1. graphite (C) (space group P63/mmc, #194): rVV10 energy per atom referenced to form 1 in space group R-3m 2.39 meV atom⁻¹